Computed values

* alpha-Sr2CrO4 (I4/mmm): r2SCANh net magnetic moment μ 0.00 μ_B/atom